First-principles data

fluorinated rutile SnO2(110), with 9.3 F per nm², reaction Sn(CH3)4* → Sn vacancy + Sn(CH3)4(g) at a top Sn atom (originally bonded to 5 O and 1 F), 1.29 nm² cell by ωB97M-V//r2SCAN+rVV10 (remark: not checked against measurements; a state may be metastable; sensitive to the slab's thickness; the last uptake includes an O atom's return to its site) -> etch product desorption energy 0.83 eV